DFT results

One N2 molecule in densified amorphous SiO2 (at one cell's bottleneck, in a ring of 8 Si and 8 O atoms, centred 1.66 Å from the nearest atom of the undisturbed glass, closest contact N to O 2.49 Å, at the transition state) was studied in r2SCAN+rVV10 (remark: the glass is a bond-switching model), where its harmonic wavenumber of the guest with the glass held still (highest mode) equals 2480 cm-1, its harmonic wavenumber of the guest with the glass held still (2nd highest mode) equals 350 cm-1, its harmonic wavenumber of the guest with the glass held still (3rd highest mode) equals 310 cm-1, its harmonic wavenumber of the guest with the glass held still (4th highest mode) equals 200 cm-1 and its harmonic wavenumber of the guest with the glass held still (5th highest mode) equals 180 cm-1.